DFT results

Formula & Space group & System & Theory & Remark & Result \\
\hline
rhombohedral MnB$_{2}$ZrO$_{6}$ & R-3, #148 & - & DFT (PBEsol) & doubtful: it includes the strain energy of another functional's geometry & formation energy from the elements -2.52 eV per atom \\
monoclinic Ge$_{11}$Sn$_{3}$ & Cm, #8 & - & PET-OMAD-S (machine-learned potential) & - & volume per atom 25.2 Å^3/atom \\
orthorhombic Ag$_{5}$BiS$_{4}$Cl$_{2}$ & Amm2, #38 & - & DFT (PBE) & doubtful: the gap is so narrow that the bands may be crossed or inverted & computed VBM–CBM gap 0.11 eV \\
Al4P2AsSb & P-42m & -1.2% uniaxial strain along [110] & GFN1-xTB (tight binding) & - & softest optical mode frequency at q = 0 (negative if unstable) 47.71 cm⁻¹ \\